DFT results

Task: estimate the LDA result for Rh₂Mg (space group #227).
Answer: calculated band gap 0.0 eV

Q: What does r²SCAN give for Ga₃NP₂ (space group #44) ((001) biaxial strain, ε = +0.8%)?
A: The energy relative to the unstrained cell is 1.101 meV/atom and the mean in-plane stress, positive in tension is 1.340 GPa.

Task: estimate the HSE06+D3(BJ) result for bismuth telluroiodide (space group #156).
Answer: volume 36 Å³/atom

Task: estimate the WC result for RuCa₂H₆ (space group #225).
Answer: calculated band gap 2.4 eV